Computed values

Calculations on amorphous AlN (over 5 cells of 108 atoms) with PBE0-D3(BJ) on r2SCAN+rVV10 geometries (remark: a learned potential made the glass) yield a calculated median separation of the highest occupied and lowest unoccupied states at Γ, including tail states of 4.21 eV.
With r2SCAN on r2SCAN+rVV10 geometries, we obtain for hydrogenated amorphous carbon (a-C:H) with 36% H (modelled as C96H54) (over 5 cells of 150 atoms) (remark: the glass is a bond-switching model) a calculated median separation of the highest occupied and lowest unoccupied states at Γ, including tail states of 2.05 eV.
With PBE0-D3(BJ) on r2SCAN+rVV10 geometries, we obtain for low-density a-SiO2 (5 configurations, 108 atoms/cell) (remark: the glass is a bond-switching model) a calculated median separation of the highest occupied and lowest unoccupied states at Γ, including tail states of 8.24 eV.
With rev-vdW-DF2 on r2SCAN+rVV10 geometries, we obtain for amorphous ZrO2 (over 5 cells of 108 atoms) (remark: a learned potential made the glass) a calculated median separation of the highest occupied and lowest unoccupied states at Γ, including tail states of 3.60 eV.